Calculated properties

MgZn5Se2Te4 in P3m1; HSEsol; computed smallest direct gap 1.617 eV
TaFeAgO6 in P312; DFT-PBEsol; net moment 0.3 μB/atom
cubic neptunium monosulfide in Pm3̄m; DFT (r2SCAN); energy of formation -1.7 eV/atom
monoclinic CsKLaBiSe₄ in P2/m; DFT (r2SCAN); volume 34 Å³/atom